Computed values

Compound  Symmetry  System  Method  Remark  Electronic density of states near the Fermi level (within about 0.2 eV) [states/eV per atom]
TiPtCuAl(110) slab  F-43m  8.6 Å thick layer  optB88-vdW  -  0.622
Ti2CoGa  P4/mmm  (110) surface, 5.9 Å film  v2-sregTM  -  0.816
InSb (indium antimonide)  -  (110)-cut slab, thickness of about 8 Å, with substitution of the outermost Sb by As  SCAN+rVV10  -  0.967
HfTiAg2(110) slab  P4mm  7.1 Å thick layer  mTASK  -  0.801
Pd3Te2(0001) slab  R32  10.6 Å thick layer  HISS  -  0.516
Pd5Al2  C2/c  (001) surface, 3.6 Å film  BEEF-vdW  doubtful  0.359
Sc3NiAl5  P-62m  (10-10) surface, 17.3 Å film  optB86b-vdW  -  0.602
BaIrGe  P4/nmm  -  HISS+SOC  -  0.538
Ta2Pt4Ni3  C2/m  (001) surface, 7.5 Å film  HSE06  -  0.647
La3Pd2Ag  R-3c  (11-20) surface, 3.8 Å film  r2SCAN  doubtful: the cell's symmetry or starting geometry may have kept it from a lower structure  0.834
Ta5Cr(100) slab  C2/m  9.7 Å thick layer  PBEsol  -  1.168
ScS  P63/mmc  (10-10) surface, 12.3 Å film  rev-vdW-DF2  -  0.650